Relaxed structures from a DFT study of an O vacancy near the interface of orthorhombic HfO2(100) on amorphous SiO2

They can include metastable forms and reference structures, such as a clean host or a free molecule. Learned potentials proposed many of the starting structures, and made any amorphous part.

A periodic cell (Hf50O173Si37), relaxed in HSE06:
260
Lattice="11.2608 0 0 0.0512 11.2991 0 0 0 25.829" pbc="T T T"
O 6.678 1.06 0.04
O 9.227 1.817 0.079
O 2.864 5.99 0.149
O 4.93 7.622 0.226
O 0.333 6.752 0.29
O 7.227 8.843 0.274
O 4.859 4.136 0.387
O 2.431 10.896 0.376
Hf 2.375 1.816 0.948
Hf 9.05 4.088 0.891
Hf 1.07 4.948 0.946
Hf 3.534 9.272 1.072
Hf 11.238 8.566 1.151
Hf 6.781 10.708 1.207
Hf 5.875 2.776 1.303
Hf 4.606 5.843 1.284
Hf 10.372 0.61 1.363
Hf 8.19 7.36 1.378
O 8.725 10.695 1.711
O 4.209 1.598 1.769
O 10.836 3.646 1.791
O 6.546 6.173 1.85
O 1.832 8.412 1.874
O 0.902 1.076 2.412
O 7.652 3.312 2.376
O 1.985 3.376 2.429
O 5.314 10.043 2.375
O 8.848 5.571 2.539
O 9.882 7.891 2.521
O 3.182 5.551 2.64
O 4.129 7.87 2.636
O 10.964 10.188 2.625
O 6.451 1.014 2.67
O 0.697 6.089 2.917
O 9.726 1.612 3.047
O 5.272 4.006 2.986
O 7.479 8.588 2.989
O 3.001 10.68 2.999
Hf 4.579 0.499 3.571
Hf 0.231 2.819 3.575
Hf 7.018 5.085 3.609
Hf 2.394 7.28 3.592
Hf 9.218 9.644 3.676
Hf 5.625 8.542 3.939
Hf 1.232 10.823 3.939
Hf 7.898 1.796 3.985
Hf 3.402 4.043 3.995
Hf 10.245 6.264 3.988
O 3.475 1.952 4.441
O 10.283 4.207 4.491
O 5.789 6.485 4.458
O 1.226 8.739 4.474
O 8.046 11.044 4.495
O 0.487 1.271 4.981
O 7.256 3.545 5.019
O 9.516 8.064 5.022
O 5.029 10.305 4.991
O 2.721 5.79 5.092
O 1.654 3.52 5.201
O 8.421 5.794 5.179
O 3.911 8.038 5.226
O 10.654 10.328 5.22
O 6.138 1.285 5.277
O 9.113 2.01 5.718
O 4.64 4.239 5.695
O 0.157 6.5 5.698
O 6.903 8.783 5.666
O 2.43 11.034 5.688
Hf 2.272 1.774 6.24
Hf 4.534 6.31 6.247
Hf 0.051 8.587 6.231
Hf 6.802 10.839 6.244
Hf 9.047 4.058 6.257
Hf 10.298 0.616 6.577
Hf 5.811 2.857 6.633
Hf 1.336 5.099 6.634
Hf 8.066 7.387 6.565
Hf 3.613 9.629 6.58
O 10.87 3.952 7.147
O 6.378 6.199 7.091
O 1.888 8.513 7.11
O 8.617 10.781 7.141
O 4.086 1.733 7.163
O 0.802 1.129 7.558
O 9.841 7.923 7.61
O 5.368 10.198 7.615
O 7.584 3.42 7.679
O 3.121 5.634 7.659
O 8.725 5.656 7.805
O 4.239 7.938 7.825
O 10.975 10.167 7.782
O 6.471 1.15 7.928
O 1.953 3.374 7.914
O 0.742 6.233 8.322
O 7.481 8.522 8.309
O 3.043 10.774 8.342
O 9.714 1.736 8.394
O 5.216 3.932 8.401
Hf 2.473 7.389 8.844
Hf 9.17 9.692 8.842
Hf 4.695 0.632 8.918
Hf 0.154 2.86 8.913
Hf 6.898 5.188 8.876
Hf 1.198 10.775 9.122
Hf 10.149 6.388 9.157
Hf 7.874 1.909 9.316
Hf 3.392 4.008 9.328
Hf 5.66 8.661 9.258
O 1.19 8.726 9.636
O 5.657 6.568 9.661
O 10.268 4.324 9.815
O 8.219 11.211 9.923
O 3.494 1.94 9.964
O 0.61 1.214 10.077
O 2.697 5.803 10.224
O 9.543 8.131 10.204
O 5.123 10.426 10.209
O 10.645 10.335 10.322
O 7.256 3.697 10.377
O 8.363 5.943 10.367
O 3.849 8.159 10.497
O 6.138 1.448 10.581
O 1.59 3.516 10.63
O 6.952 8.916 10.931
O 4.617 4.286 11.024
O 11.241 6.535 10.998
O 9.089 2.196 11.117
O 2.241 10.814 11.089
Hf 4.418 6.374 11.405
Hf 0.1 8.63 11.411
Hf 2.138 1.545 11.495
Hf 8.988 4.254 11.468
Hf 9.925 0.405 11.641
Hf 6.683 10.924 11.625
Hf 1.197 5.24 11.841
Hf 8.183 7.532 11.812
Hf 5.869 3.044 12.082
O 6.339 6.336 12.126
O 1.792 8.212 12.27
Hf 3.32 9.463 12.269
O 10.784 3.967 12.517
O 8.411 11.045 12.546
O 0.258 1.475 12.586
O 2.979 5.783 12.797
O 3.44 1.012 12.944
O 9.841 8.165 12.864
O 10.936 10.287 12.897
O 8.74 5.786 12.956
O 5.142 10.361 13.033
O 6.058 1.263 13.082
O 4.581 7.711 13.126
O 7.435 3.792 13.199
O 1.839 3.249 13.325
Si 0.225 2.841 13.43
Si 6.062 7.2 13.536
O 7.248 8.242 13.513
O 4.503 3.414 13.552
Si 4.764 0.514 13.746
O 0.784 5.834 13.759
Si 10.292 9.265 13.996
Si 7.783 5.142 14.12
O 2.707 9.85 14.138
Si 2.264 6.112 14.291
Si 3.148 3.499 14.387
O 6.441 5.986 14.583
O 10.825 2.601 14.845
O 0.306 8.719 14.807
Si 1.881 8.919 15.145
O 9.18 9.624 15.12
O 2.887 4.89 15.156
O 2.531 7.431 15.156
O 4.778 0.677 15.375
O 2.908 2.367 15.518
O 8.657 4.998 15.472
O 0.347 0.31 15.958
Si 10.967 1.759 16.224
Si 4.169 1.833 16.37
O 9.451 7.38 16.41
O 5.151 3.136 16.53
Si 9.202 8.97 16.621
Si 9.379 5.797 16.697
O 1.824 9.543 16.659
O 9.493 1.509 16.846
O 10.798 5.078 17.009
Si 0.589 10.476 17.122
O 0.568 2.692 17.221
O 7.553 3.107 17.445
O 10.463 9.655 17.384
O 7.825 9.22 17.488
Si 6.07 3.622 17.772
O 3.763 1.383 17.885
Si 8.741 2.244 18.077
Si 11.144 3.89 18.066
O 8.635 5.614 18.103
O 6.112 5.207 18.152
O 0.854 0.032 18.464
O 9.834 3.221 18.77
Si 7.354 5.855 19.017
Si 7.148 8.975 18.967
O 8.102 1.195 19.118
O 5.548 2.826 19.065
O 0.868 4.391 19.214
O 5.533 9.108 19.239
O 7.374 7.426 19.339
Si 4.297 1.863 19.36
O 1.449 6.924 19.664
O 0.64 9.355 20.006
O 7.842 10.018 20.002
Si 0.422 10.934 19.951
O 4.814 0.592 20.19
O 10.146 11.244 20.174
Si 8.526 0.136 20.261
Si 1.312 5.452 20.316
O 3.309 2.649 20.399
O 7.483 5.073 20.42
O 3.157 8.79 20.485
Si 1.633 8.25 20.568
Si 4.764 8.823 20.657
O 2.763 5.108 20.907
O 1.169 0.43 21.085
O 5.171 4.223 21.303
Si 3.625 3.875 21.447
O 5.241 7.442 21.358
O 0.281 5.515 21.574
O 8.233 0.745 21.736
Si 6.671 4.576 21.72
Si 4.792 0.22 21.77
O 5.168 9.948 21.756
O 1.078 7.945 22.063
O 7.417 3.253 22.276
O 3.365 0.473 22.422
Si 1.781 0.655 22.543
O 5.846 1.109 22.612
Si 7.356 1.694 22.71
O 6.544 5.744 22.839
Si 0.483 6.601 22.769
Si 5.502 6.986 22.891
O 3.363 3.676 23.037
O 1.413 2.118 23.13
O 4.117 6.658 23.64
O 10.375 6.713 23.616
O 1.286 10.867 23.625
O 6.204 8.18 23.749
O 1.638 6.202 23.806
Si 2.509 2.838 24.126
Si 2.837 6.928 24.631
O 3.308 1.73 24.961
Si 7.827 1.919 25.051
O 2.662 8.453 25.13
Si 10.145 6.411 25.212
Si 5.861 8.651 25.234
Si 1.147 11.05 25.207
O 1.857 3.555 25.482
O 10.628 4.768 25.478
O 7.391 3.405 25.582
O 5.179 10.074 25.592
O 0.58 1.214 25.721
O 8.596 5.868 25.766
O 9.635 7.953 25.797
O 11.151 10.209 25.815

A periodic cell (Hf100O347Si74, charge +2), relaxed in HSE06:
521
Lattice="11.312 11.2991 0 -11.2096 11.2991 0 0 0 25.829" pbc="T T T"
O -1.604 7.926 0.011
O -0.109 10.148 0.04
O 3.038 17.383 0.015
O 2.869 6.007 0.144
O -6.086 15.749 0.122
O -1.458 19.4 0.098
O -6.2 7.719 0.245
O 4.906 7.723 0.21
O 7.244 8.898 0.21
O -2.498 12.043 0.216
O 6.75 12.381 0.179
O 0.601 18.283 0.195
O 0.071 21.469 0.228
O 0.365 6.743 0.278
O -3.924 8.934 0.345
O -8.703 11.027 0.297
O 9.317 13.194 0.33
O 2.38 10.953 0.373
O 4.931 15.485 0.389
Hf -1.92 15.65 0.669
Hf 1.299 16.452 0.926
Hf -2.193 4.097 0.972
Hf 1.085 4.975 0.99
Hf -4.33 10.915 1.038
Hf -8.95 13.146 1.013
Hf 2.379 13.142 0.951
Hf -5.766 14.076 0.974
Hf 3.513 9.338 1.077
Hf -7.585 9.371 1.058
Hf 0.007 8.504 1.192
O -3.598 14.422 1.188
Hf 4.629 5.961 1.27
Hf 6.788 10.69 1.296
Hf 5.897 14.113 1.336
Hf 4.696 17.206 1.267
Hf -3.055 7.364 1.419
Hf -3.022 18.757 1.354
Hf 0.11 19.812 1.405
Hf -0.866 11.71 1.454
Hf 10.443 11.878 1.466
O -0.272 15.182 1.737
O -0.38 3.666 1.849
O -4.683 6.145 1.846
O 8.746 10.733 1.774
O 4.219 12.956 1.789
O 1.861 8.42 1.901
O -7.148 12.93 1.891
O -4.669 17.645 1.857
O 2.044 19.871 1.882
O -2.589 10.485 2.001
O -5.754 10.122 2.315
O 5.24 10.087 2.381
O 0.913 12.382 2.435
O 7.672 14.621 2.429
O 0.932 1.056 2.468
O 2 3.37 2.464
O -4.719 12.452 2.517
O 2.046 14.674 2.456
O -2.434 16.833 2.496
O 3.106 16.896 2.494
O 3.196 5.549 2.615
O -2.39 5.553 2.585
O -7.03 7.888 2.622
O -1.34 7.855 2.571
O 4.139 7.88 2.635
O -1.44 19.207 2.606
O -0.28 10.145 2.687
O 6.469 12.323 2.736
O -5.889 15.366 2.776
O 0.7 17.713 2.81
O -0.249 21.489 2.767
O 0.718 6.101 2.92
O 7.419 8.767 2.921
O -1.548 13.046 2.889
O -8.163 10.692 3.041
O 2.973 10.72 2.998
O 5.282 15.393 2.984
O -1.506 1.631 3.13
O -3.73 8.357 3.153
Hf 0.286 14.148 3.515
Hf 0.228 2.832 3.638
Hf -4.236 5.118 3.64
Hf 2.413 7.288 3.612
Hf -6.539 11.822 3.578
Hf 4.601 11.842 3.592
Hf -4.263 16.503 3.578
Hf 2.526 18.67 3.594
Hf -2.053 9.549 3.769
Hf 9.197 9.682 3.753
Hf 5.605 8.616 3.941
Hf 3.442 4.045 3.981
Hf -0.998 6.252 4.028
Hf -5.58 8.567 3.953
Hf -9.958 10.824 3.99
Hf 1.237 10.839 3.982
Hf -3.276 12.959 3.979
Hf 7.939 13.126 4.024
Hf 3.436 15.383 3.964
Hf -0.997 17.591 3.986
O -0.873 15.561 4.446
O -0.952 4.214 4.539
O -5.49 6.493 4.479
O 5.801 6.561 4.455
O 1.253 8.752 4.501
O 8.053 11.094 4.549
O -7.64 13.275 4.499
O 3.529 13.306 4.459
O 1.317 20.066 4.489
O -3.221 11.002 4.556
O -3.787 14.816 4.64
O 0.523 1.274 5.016
O -6.192 10.326 5.007
O 5.02 10.346 5.007
O 0.515 12.603 4.973
O 7.296 14.867 5.048
O 2.784 17.123 5.023
O 2.78 5.774 5.083
O -1.703 8.004 5.101
O -1.7 19.379 5.056
O 1.702 3.528 5.196
O -2.83 5.787 5.207
O -7.337 8.065 5.221
O 3.91 8.066 5.227
O 1.693 14.854 5.177
O -2.814 17.114 5.156
O -0.603 10.318 5.253
O -5.029 12.596 5.264
O 6.187 12.612 5.316
O -0.536 21.633 5.282
O 6.922 8.821 5.643
O -6.422 15.58 5.595
O 0.227 6.504 5.698
O -4.338 8.791 5.719
O -8.796 11.047 5.72
O 2.439 11.073 5.699
O -2.074 13.292 5.677
O 4.665 15.553 5.701
O 0.208 17.819 5.662
O 9.17 13.331 5.752
Hf 2.323 13.124 6.242
Hf -2.152 15.349 6.175
Hf -2.215 4.061 6.301
Hf 4.541 6.352 6.256
Hf 0.078 8.583 6.266
Hf -4.45 10.837 6.302
Hf 6.804 10.874 6.278
Hf -8.931 13.083 6.262
Hf 4.596 17.617 6.25
Hf 0.11 19.896 6.26
Hf 1.358 5.098 6.644
Hf -3.184 7.378 6.607
Hf -7.626 9.631 6.605
Hf 3.616 9.659 6.599
Hf -0.891 11.919 6.595
Hf 10.352 11.926 6.611
Hf -5.457 14.131 6.638
Hf 1.375 16.419 6.608
Hf -3.142 18.71 6.576
Hf 5.845 14.183 6.651
O -4.881 6.196 7.106
O 1.914 8.525 7.124
O -0.351 15.261 7.107
O -4.827 17.533 7.077
O 1.952 19.832 7.119
O -0.367 3.962 7.158
O -2.629 10.793 7.172
O 8.62 10.802 7.171
O -7.112 13.033 7.194
O 4.127 13.048 7.18
O -3.661 14.732 7.53
O 0.814 1.131 7.576
O 3.147 5.634 7.647
O -1.396 7.921 7.644
O -5.883 10.194 7.65
O 5.374 10.207 7.632
O 0.868 12.441 7.563
O 3.154 16.955 7.63
O -1.361 19.231 7.619
O 7.63 14.726 7.703
O -2.53 5.658 7.826
O -7.011 7.94 7.837
O 4.255 7.945 7.818
O -0.269 10.174 7.797
O -2.478 16.953 7.777
O -0.232 21.471 7.815
O 1.982 3.366 7.899
O -4.734 12.443 7.937
O 6.519 12.461 7.949
O 2 14.696 7.893
O 0.768 6.235 8.325
O -3.766 8.519 8.338
O 7.487 8.538 8.303
O 0.79 17.545 8.3
O -1.537 1.749 8.415
O -8.201 10.777 8.366
O 3.053 10.779 8.352
O -1.495 13.059 8.371
O -5.994 15.235 8.37
O 5.26 15.253 8.412
Hf -4.298 16.487 8.838
Hf 2.532 18.689 8.85
Hf 0.173 2.867 8.926
Hf -4.358 5.191 8.901
Hf 2.493 7.399 8.85
Hf -2.071 9.685 8.865
Hf 9.176 9.704 8.864
Hf 4.751 11.94 8.938
Hf 0.216 14.175 8.903
Hf -6.499 11.916 8.958
Hf -10.051 10.77 9.139
Hf 1.21 10.791 9.135
Hf -1.061 17.691 9.146
Hf -1.092 6.385 9.174
Hf 3.403 4.007 9.332
Hf -5.591 8.653 9.292
Hf 5.672 8.671 9.266
Hf -3.315 13.184 9.308
Hf 7.931 13.215 9.336
Hf 3.44 15.314 9.335
O 5.681 6.567 9.644
O 1.213 8.736 9.634
O 1.251 20.021 9.645
O -5.597 6.571 9.681
O -0.996 4.326 9.807
O -0.937 15.628 9.789
O -3.024 11.213 9.935
O 8.229 11.221 9.944
O -7.691 13.245 9.976
O 3.541 13.253 9.962
O 0.63 1.213 10.079
O 0.652 12.529 10.08
O 2.727 5.805 10.217
O -1.7 8.13 10.223
O -6.118 10.422 10.238
O 5.12 10.43 10.227
O 2.759 17.11 10.224
O -1.661 19.432 10.203
O -0.6 10.338 10.329
O -3.926 14.979 10.306
O -2.846 17.241 10.344
O -0.556 21.637 10.341
O -2.887 5.948 10.38
O 7.308 14.999 10.389
O -7.401 8.161 10.524
O 3.868 8.157 10.486
O 1.596 3.527 10.582
O -5.053 12.735 10.595
O 6.189 12.75 10.599
O 1.636 14.83 10.608
O 6.964 8.924 10.926
O 0.014 6.543 10.983
O -4.288 8.916 10.95
O -6.563 15.581 11.01
O 4.662 15.586 11.036
O 0.038 17.835 10.984
O -2.165 2.202 11.132
O -9.011 10.804 11.107
O 2.247 10.828 11.092
O -2.107 13.493 11.106
Hf 4.451 6.375 11.393
Hf 0.127 8.633 11.406
Hf -2.211 15.551 11.439
Hf 4.478 17.675 11.429
Hf 0.156 19.929 11.416
Hf -2.266 4.258 11.474
Hf -9.054 12.835 11.487
Hf 2.196 12.858 11.496
Hf 6.688 10.931 11.645
Hf -4.559 10.911 11.657
Hf -1.26 11.711 11.651
Hf 9.979 11.707 11.658
Hf 1.239 5.257 11.821
Hf -3.056 7.53 11.832
Hf 1.258 16.556 11.843
Hf -3.014 18.829 11.801
O -4.912 6.338 12.144
Hf -5.324 14.323 12.067
Hf 5.925 14.347 12.1
O -4.849 17.634 12.118
O 1.82 8.21 12.264
Hf -7.949 9.457 12.32
Hf 3.342 9.467 12.261
O 1.839 19.509 12.294
O -0.44 3.995 12.464
O -0.415 15.275 12.495
O 0.28 1.486 12.575
O -2.823 11.051 12.558
O 8.414 11.053 12.564
O 0.324 12.787 12.599
O 3.021 5.79 12.787
O 3.027 17.113 12.811
O -1.376 8.15 12.862
O -0.286 10.284 12.891
O -7.755 12.301 12.935
O 3.503 12.336 12.936
O -2.453 17.08 12.931
O -1.356 19.459 12.857
O -0.273 21.591 12.909
O -2.501 5.785 12.965
O 5.147 10.372 13.043
O 4.606 7.721 13.109
O -6.11 10.349 13.057
O -5.143 12.553 13.105
O 6.111 12.572 13.107
O 1.899 3.285 13.208
O -6.666 7.71 13.161
O -3.757 15.086 13.155
O 7.504 15.091 13.198
O 1.921 14.584 13.278
Si 0.284 2.882 13.362
Si 0.31 14.172 13.413
Si 6.081 7.201 13.529
O -3.991 8.242 13.526
O 7.266 8.242 13.502
O -6.664 14.714 13.542
Si -5.179 7.2 13.558
O 4.577 14.745 13.572
O 0.82 5.845 13.739
Si -6.444 11.803 13.754
Si 4.81 11.821 13.758
O 0.828 17.144 13.76
Si -0.916 9.252 13.982
Si -0.926 20.562 13.995
Si -3.456 5.133 14.127
O 2.735 9.855 14.133
Si -3.414 16.431 14.087
O -8.569 9.853 14.187
Si 3.166 3.517 14.325
Si 2.297 6.122 14.279
Si 2.301 17.442 14.307
Si 3.207 14.834 14.378
O -4.785 5.986 14.602
O -4.747 17.279 14.569
O -0.269 2.711 14.814
O 0.351 8.716 14.811
O 0.334 20.028 14.834
O -0.272 13.962 14.86
O 2.91 4.886 15.13
Si 1.925 8.921 15.148
O -2.037 9.588 15.096
O 9.139 9.591 15.091
O 2.575 7.433 15.154
O 2.932 16.214 15.158
O 2.546 18.75 15.201
Si 1.899 20.243 15.205
O -6.486 11.955 15.385
O 4.785 11.974 15.386
O -8.361 13.659 15.412
O -2.534 16.254 15.43
O -2.564 4.959 15.461
O 2.934 13.693 15.493
O -10.852 11.609 15.913
O 0.468 11.625 15.97
Si -0.203 1.799 16.14
Si -0.171 13.078 16.208
Si -7.165 13.108 16.329
O -1.741 7.327 16.429
Si 4.168 13.136 16.369
O -1.783 18.645 16.422
Si -1.99 8.922 16.581
O 9.571 12.927 16.58
O -6.17 14.379 16.581
O 5.182 14.405 16.56
Si -2.068 20.239 16.587
Si -1.829 5.736 16.689
O 1.864 9.543 16.666
O -1.693 12.823 16.707
Si -1.862 17.06 16.675
O 1.799 20.877 16.722
O -0.412 5.022 17.01
O -0.452 16.354 17.047
Si 0.626 10.475 17.123
Si 0.541 21.819 17.135
O 0.642 2.665 17.209
O 0.618 13.984 17.288
O 7.72 9.141 17.394
O -3.392 9.175 17.396
O -0.764 9.652 17.365
O -3.738 14.289 17.4
O -0.839 20.971 17.367
O 7.581 14.271 17.484
O -7.683 12.709 17.824
Si -5.211 14.747 17.818
Si 6.119 14.822 17.809
O 3.708 12.72 17.877
Si 8.856 13.427 17.928
Si -2.483 13.47 17.945
O -2.685 16.814 18.03
Si -0.102 3.817 18.061
O -2.586 5.479 18.076
Si -0.126 15.165 18.106
O 6.189 16.406 18.178
O -5.196 16.304 18.275
O 0.904 11.319 18.484
O -10.633 11.488 18.455
O -1.408 3.087 18.713
O -1.461 14.448 18.732
O 8.429 12.131 18.768
Si -4.019 8.866 18.863
Si 7.019 8.879 18.854
O -3.087 12.313 18.902
Si -3.855 5.753 18.993
Si -3.926 17.059 18.983
O -5.689 13.821 19.081
O 5.592 14.013 19.1
O -3.792 7.334 19.233
O 7.217 7.329 19.219
O -5.616 9.035 19.161
O 5.412 9.038 19.156
O 0.824 4.313 19.263
Si -7.113 13.069 19.303
O 0.773 15.687 19.312
Si 4.261 13.144 19.36
O 1.491 18.23 19.598
O 1.301 6.884 19.665
O 1.19 20.829 19.781
O -3.272 9.866 19.916
O 7.745 9.861 19.908
O 0.567 9.359 20.038
Si -10.84 10.941 19.966
Si 0.441 10.946 19.979
O -6.871 11.659 20.039
Si 8.62 11.202 20.062
Si -2.644 11.322 20.078
O 4.652 11.805 20.147
Si 1.232 5.416 20.333
O 10.137 10.765 20.312
O -1.085 11.335 20.266
Si 1.3 16.796 20.328
O -3.737 5.048 20.432
O 3.069 8.695 20.446
O -7.928 13.938 20.424
O 3.351 13.985 20.425
O -3.697 16.384 20.445
O -7.883 8.52 20.494
Si 1.842 19.555 20.452
Si 1.534 8.209 20.563
Si -6.3 8.698 20.603
Si 4.676 8.765 20.591
O 2.712 5.117 20.899
O 2.744 16.427 20.916
O 1.263 11.734 21.095
O -10.198 11.826 21.169
O -6.059 15.562 21.186
O 5.201 7.409 21.325
O 8.183 12.078 21.321
O 5.189 15.65 21.272
Si 3.604 3.907 21.419
O -5.679 7.419 21.354
Si 3.66 15.231 21.45
O -3.225 12.038 21.466
O 0.242 5.453 21.619
O -5.944 9.917 21.639
Si -6.668 11.33 21.599
O 0.3 16.989 21.595
O 5.069 9.885 21.692
Si 4.752 11.455 21.725
Si 6.716 15.865 21.707
Si -4.609 15.985 21.696
O 1.129 19.446 21.904
Si -4.271 13.072 21.956
O 0.995 7.911 22.063
O -5.704 12.528 22.234
O 7.374 14.487 22.197
O -3.932 14.56 22.257
Si 7.375 12.9 22.41
O -7.984 11.337 22.462
O 3.394 11.73 22.508
O 5.875 12.328 22.477
Si -9.506 11.839 22.623
Si 1.816 11.976 22.579
Si 0.586 18.142 22.707
Si 0.436 6.566 22.791
O -4.62 5.676 22.896
Si -5.557 6.995 22.915
Si 5.439 7.051 22.886
O -4.742 17.074 22.862
O 3.446 3.731 23.03
O 3.423 15.023 23.047
O 1.469 13.455 23.14
O 1.727 1.978 23.343
O -0.926 6.673 23.645
O 4.061 6.734 23.631
O 1.192 10.915 23.646
O 4.307 18.086 23.576
O -0.741 18.359 23.596
O 6.157 8.249 23.719
O -10.167 10.817 23.696
O 1.801 17.764 23.678
O 1.614 6.203 23.816
O -4.846 8.177 23.789
O 8.158 12.665 23.809
Si 2.558 14.191 24.135
Si 2.738 2.911 24.233
Si 3.02 18.386 24.544
Si 2.789 6.967 24.642
O -2.354 14.411 24.887
O 3.32 13.064 24.98
O -8.389 8.598 25.098
Si -1.126 6.388 25.244
O 2.605 8.486 25.153
Si -5.243 8.716 25.242
Si 5.846 8.741 25.207
Si 1.067 11.075 25.229
O -7.471 13.416 25.24
Si -0.908 17.986 25.171
Si -10.111 11.017 25.286
Si 7.952 13.205 25.285
O -0.377 16.367 25.38
O 1.859 3.539 25.506
O -0.627 4.761 25.541
O -5.89 10.185 25.506
O -4.741 12.774 25.509
O 1.914 14.916 25.502
O 5.179 10.155 25.614
O 7.466 14.706 25.623
O -2.517 17.373 25.65
Si -3.252 13.413 25.706
O 0.564 1.197 25.761
O -2.666 5.858 25.814
O 0.482 12.509 25.775
